Q: What does G0W0@ωB97X-D3(BJ)//ωB97X-D3(BJ) give for gaseous Ru(OMe) (name: methoxoruthenium) (remark: not checked against measurements)?
A: The binding energy of occupied level 7, counted from the highest, with levels of like energy grouped is 9.5 eV, the binding energy of occupied level 8, counted from the highest, with levels of like energy grouped is 9.6 eV, the binding energy of occupied level 9, counted from the highest, with levels of like energy grouped is 9.9 eV, the binding energy of occupied level 10, counted from the highest, with levels of like energy grouped is 10.9 eV, the binding energy of occupied level 11, counted from the highest, with levels of like energy grouped is 14.0 eV and the binding energy of occupied level 12, counted from the highest, with levels of like energy grouped is 14.7 eV.